diffusion of the interstitial C along the Σ3 (111)[1-10] symmetric tilt grain boundary in fluorite NiSi2 by PBEsol (remark: not checked against measurements; some host atoms leave their sites in the lowest form) -> ΔE_seg (reference: same defect in bulk NiSi₂, negative = segregation favored) -1.55 eV